Simulation summary

| compound | space group | functional | states at the Fermi level [per eV per atom] |
|---|---|---|---|
| Ca3Co2Ge4 | C2/m | r²SCAN | 0.46 |
| V4O7F5 | C2 | r2SCAN+U | 0.21 |
| Ni12ZnSi3 | P4/mmm | r²SCAN | 0.57 |
| Fe4RuIr5 | P4/mmm | r²SCAN | 0.60 |
| W4Rh5Zn | P4/mmm | r²SCAN | 0.45 |
| Ta2Nb2Pd | Fmmm | r²SCAN | 1.06 |
| Ca2Rh5InSi2 | P4/mbm | r²SCAN | 0.35 |
| PdZn3Al12 | P4/mmm | r²SCAN | 0.34 |
| Mg8Rh4B | Fd-3m | r²SCAN | 0.41 |
| CrGePO | P4/nmm | r²SCAN | 0.16 |
| Y2Pt5Zn5 | Pmmm | r²SCAN | 0.40 |
| ErTl | Pm-3m | r²SCAN | 0.73 |
| Ag7Zn2Ga2 | Imm2 | r²SCAN | 0.25 |
| CrIrSe4 | P21/c | r²SCAN | 0.39 |
| Y2Pd3Ge5 | Ibam | r²SCAN | 0.31 |
| FeRh2Ir | I-4m2 | r²SCAN | 0.71 |
| BaSr3Pt2 | C2/m | r2SCAN+rVV10 | 0.40 |
| Hf4RhGa | I422 | r²SCAN | 0.56 |
| TiNb2Sn | P4/mmm | r²SCAN | 0.68 |
| LaCuGa4 | Cmcm | r²SCAN | 0.33 |
| LaMgPd2Zn2 | P-3m1 | r²SCAN | 0.40 |
| SrCuP | P6_3/mmc | r²SCAN | 0.048 |
| InSb2Se3 | P-3m1 | r2SCAN+rVV10 | 0.013 |
| La2Rh12Si7 | P-6 | r²SCAN | 0.33 |
| La5Mg4Sn | P4/mmm | r²SCAN | 0.87 |
| La6Mg23Ge | Fm-3m | r²SCAN | 0.65 |
| Sc2ZnN | Cmcm | r²SCAN | 0.44 |
| La2Cu2Ga3 | C2/m | r²SCAN | 0.57 |
| ScTiMo2C3 | Cm | r²SCAN | 0.36 |
| LaRhN | P4_2/mmc | r²SCAN | 0.31 |
| Zr4PtC2 | Cmcm | r²SCAN | 0.43 |
| Sr2RuPt3Ge4 | P-4m2 | r²SCAN | 0.40 |